Calculated properties

trigonal Be₂HgZnTe₄ (P3m1, No. 156)
functional: DFT (r2SCAN)
volume per atom: 27.1 Å³ per atom

cubic GaAl₃N₄ (P-43m, No. 215), (001) in-plane biaxial strain of -0.75%
functional: DFT (PBEsol)
volume per atom: 10.6 Å³ per atom

trigonal Cs₂LiRhF₆ (P-3m1, No. 164)
functional: TM
volume per atom: 16.5 Å³ per atom

monoclinic La₂RuAg (P2₁/m, No. 11)
functional: BEEF-vdW
volume per atom: 27.4 Å³ per atom